compound  case  method  mean Bader charge on Ho atoms [e]  mean Bader charge on Hf atoms [e]  mean Bader charge on O atoms [e]
polar orthorhombic (Pca21) HfO$_{2}$ with Ho on 12.5% of the cation sites and compensating vacancies on 3.12% of the O sites  fully relaxed, single Hf$_{28}$Ho$_{4}$O$_{62}$ SQS  r2SCAN+rVV10  2.21  2.72  -1.37